Calculated properties

Q: What does DFT (PBEsol) give for In$_3$Cr$_2$NiO$_6$ (C2/m, no. 12) (remark: not the ground state)?
A: The mixing energy relative to InCrO$_2$ and InNiO$_2$ in the R$\bar{3}$m structure is -4.632 meV atom⁻¹, the Poisson's ratio (Hill) is 0.322, the v$_L$ (polycrystal) is 5.802 km/s, the S-wave velocity of the polycrystalline material is 2.971 km/s and the Debye temperature from elastic wave velocities is 429.0 K.